{"formula": "PtNi₂", "sg": "C2/m", "case": "(100)-oriented surface, 3.9 Å thick film", "xc": "HSE06 hybrid DFT", "mean density of states in a window of roughly ±0.2 eV centred on EF [states/eV per atom]": 0.262, "electron spin polarization in an energy window around EF [%]": -9.36, "largest single-site spin moment (m_max) [μB]": 1.290}
{"formula": "Fe₂Co₃Ni₂", "sg": "C2/m", "case": "(100)-oriented surface, 7.7 Å thick film", "xc": "TM", "mean density of states in a window of roughly ±0.2 eV centred on EF [states/eV per atom]": 0.867, "electron spin polarization in an energy window around EF [%]": -63.62, "largest single-site spin moment (m_max) [μB]": 3.041}
{"formula": "Hf₄ZrRh", "sg": "P4/mmm", "xc": "r2SCAN meta-GGA", "mean density of states in a window of roughly ±0.2 eV centred on EF [states/eV per atom]": 0.952}
{"formula": "IrPd2Te6", "sg": "P-31m", "xc": "vdW-DF2", "mean density of states in a window of roughly ±0.2 eV centred on EF [states/eV per atom]": 0.413}
{"formula": "Au₃In₄Sn₂", "sg": "I4̄m2", "xc": "r2SCAN meta-GGA", "remark": "doubtful", "mean density of states in a window of roughly ±0.2 eV centred on EF [states/eV per atom]": 0.302}
{"formula": "Co3Si", "sg": "I4/mmm", "case": "(100) surface, 7.1 Å film", "xc": "EV93", "mean density of states in a window of roughly ±0.2 eV centred on EF [states/eV per atom]": 1.156, "electron spin polarization in an energy window around EF [%]": -59.80, "largest single-site spin moment (m_max) [μB]": 1.798}
{"formula": "CaMg₂Zn₉", "sg": "C2/m", "case": "(100)-oriented surface, 12.7 Å thick film", "xc": "DFT (PBEsol)", "mean density of states in a window of roughly ±0.2 eV centred on EF [states/eV per atom]": 0.322}
{"formula": "ScCu4P2", "case": "(11-20) film, about 8 Å thick (on the ordered crystal's own axes)", "xc": "r2SCAN meta-GGA", "mean density of states in a window of roughly ±0.2 eV centred on EF [states/eV per atom]": 0.219}
{"formula": "V5Cr4", "sg": "I4/mmm", "case": "(110) surface, 12.3 Å film", "xc": "HSE06 hybrid DFT", "mean density of states in a window of roughly ±0.2 eV centred on EF [states/eV per atom]": 0.726}
{"formula": "LaRuNiGa₂", "sg": "P4/nmm", "xc": "DFT (PBEsol)", "mean density of states in a window of roughly ±0.2 eV centred on EF [states/eV per atom]": 0.815}
{"formula": "TiVS₃", "sg": "P2₁/m", "xc": "DFT (PBEsol)", "mean density of states in a window of roughly ±0.2 eV centred on EF [states/eV per atom]": 0.579, "modulus of rigidity (Hill average) [GPa]": 61.48, "Young's modulus E in the Hill approximation [GPa]": 149.3, "ν_VRH": 0.214, "polycrystalline longitudinal sound velocity [km/s]": 6.396, "transverse elastic wave velocity in the polycrystal [km/s]": 3.857}
{"formula": "HfTaN₂", "sg": "P3̄m1", "xc": "HSE06 hybrid DFT", "mean density of states in a window of roughly ±0.2 eV centred on EF [states/eV per atom]": 0.327, "avg. Fermi velocity vF [10⁵ m/s]": 5.978}
{"formula": "PdAu₂Cu₂Zn₂", "case": "(001)-cut slab, slab thickness of about 12 Å, indexed in the ordered cell, Au atoms nearest the surface replaced with In", "xc": "DFT (PBEsol)", "mean density of states in a window of roughly ±0.2 eV centred on EF [states/eV per atom]": 0.362}
{"formula": "Ca₄Zn₃In", "sg": "I4/mmm", "case": "(100)-oriented surface, 5.2 Å thick film", "xc": "r²SCAN+D3(BJ)-ATM", "mean density of states in a window of roughly ±0.2 eV centred on EF [states/eV per atom]": 0.519}
{"formula": "ZrAgAl", "sg": "P6₃/mmc", "xc": "r2SCAN meta-GGA", "mean density of states in a window of roughly ±0.2 eV centred on EF [states/eV per atom]": 0.848}
{"formula": "Mg₄IrCu₂", "case": "(0001)-cut slab, slab thickness of about 14 Å, indexed in the ordered cell, Mg atoms nearest the surface replaced with Cd", "xc": "DFT (PBEsol)", "mean density of states in a window of roughly ±0.2 eV centred on EF [states/eV per atom]": 0.543}
{"formula": "TiRuP", "sg": "P6̄2m", "case": "(101̄0)-oriented surface, 5.4 Å thick film", "xc": "r2SCAN meta-GGA", "mean density of states in a window of roughly ±0.2 eV centred on EF [states/eV per atom]": 0.935}
{"formula": "LaZn2As2", "case": "(10-11) film, about 10 Å thick (on the ordered crystal's own axes), with Mg for the outermost Zn", "xc": "r2SCAN meta-GGA", "mean density of states in a window of roughly ±0.2 eV centred on EF [states/eV per atom]": 0.377}
{"formula": "PdWP₂", "sg": "P6₃/mmc", "case": "(101̄0)-oriented surface, 11.8 Å thick film", "xc": "DFT (PBEsol)", "mean density of states in a window of roughly ±0.2 eV centred on EF [states/eV per atom]": 0.421}
{"formula": "AgCuGa₄", "sg": "P4/mmm", "xc": "HSE06 hybrid DFT", "mean density of states in a window of roughly ±0.2 eV centred on EF [states/eV per atom]": 0.245}
{"formula": "CaLa4N4", "sg": "I4/m", "case": "(101) surface, 8.9 Å film", "xc": "HSE06 hybrid DFT", "mean density of states in a window of roughly ±0.2 eV centred on EF [states/eV per atom]": 0.519}
{"formula": "LaYRuPd", "sg": "F4̄3m", "case": "(110)-oriented surface, 9.9 Å thick film", "xc": "r2SCAN meta-GGA", "mean density of states in a window of roughly ±0.2 eV centred on EF [states/eV per atom]": 0.575}
{"formula": "Sc₃Rh₂In₃", "sg": "P6̄2m", "xc": "HISS", "remark": "doubtful: the k-mesh, or the interpolation on it, may be too coarse", "mean density of states in a window of roughly ±0.2 eV centred on EF [states/eV per atom]": 0.665}
{"formula": "NiCuTe", "case": "(001)-cut slab, slab thickness of about 12 Å, indexed in the ordered cell, Cu atoms nearest the surface replaced with Mn", "xc": "DFT (PBEsol)", "mean density of states in a window of roughly ±0.2 eV centred on EF [states/eV per atom]": 0.476, "electron spin polarization in an energy window around EF [%]": 6.08, "largest single-site spin moment (m_max) [μB]": 3.765}